DFT results

fcc platinum, (311) surface plane, 5.9 Å film; LDA (remark: doubtful: it includes the strain energy of another functional's geometry); surface energy: 2.2 J/m²; vs experimental value: Pt (Fm-3m): mean surface energy = 2.28 J/m² (polycrystal)
intermetallic CaMg₈Pd₄ (C2/m), substitutional Zr impurity at the Ca site (Zr_{Ca}), 1 in 4; r2SCAN; density of states within about 0.4 eV of the Fermi level: 0.444 states/eV per atom
cesium tetrachloromanganate(II) (C2/m), substitutional Bi impurity at the Mn site (Bi_{Mn}), 1 in 4; SOGGA; net spin moment of the cell: 4.001 μB; largest spin moment on one atom: 4.400 μB
Ba₂Mn₂As₂N (C2/m); PBEsol; density of states within about 0.4 eV of the Fermi level: 0.722 states/eV per atom
Hf2TiPd4As4 (P1), Sc substituting for Hf (15-fold site), 1 in 6; PBEsol; substitution energy: -0.5 eV
Ba₂InO₃Br (P4/nmm), (100) surface plane, 4.2 Å film; PBEsol; surface energy: 0.6 J/m²
Ba₂Mg₂Au₂Si₃Ge (C2); MS2 (remark: doubtful: it includes the strain energy of another functional's geometry); energy of mixing from BaMgAuSi2 and BaMgAuGe2 in the I-4m2 structure: 3.732 meV/atom
InGa6P7 (R3m), neutral Ga vacancy (site 5 of 6), 42-atom cell, from the pure elements; r2SCAN+D4 (remark: doubtful: it includes the strain energy of another functional's geometry); formation energy: 4.9 eV
intermetallic Mg₈Bi (I4/mmm), (100) surface plane, 19.4 Å film; MS-PBEl (remark: doubtful); density of states within about 0.2 eV of the Fermi level: 0.393 states/eV per atom
cesium molybdenum bromide Cs₂MoBr₆ (Fm-3m), neutral vacancy on the Br sublattice (V_{Br}), 36-atom cell; PBEsol; density of states within about 0.4 eV of the Fermi level: 0.408 states/eV per atom; spin polarisation near the Fermi level: 99.77 %; net spin moment of the cell: 9 μB; largest spin moment on one atom: 1.688 μB
indium gallium aluminum arsenide InGa₂AlAs₄ (I-42m), neutral interstitial Li (Liᵢ), 32-atom cell, from the pure elements; PBEsol; formation energy: 0.0 eV
intermetallic ScFe₆Sn₆ (P6/mmm), substitutional Ga impurity at the Sn site (Ga_{Sn}) (site 3 of 3), 1 in 18; SevenNet-l3i5 (machine-learned potential); substitution energy: -0.1 eV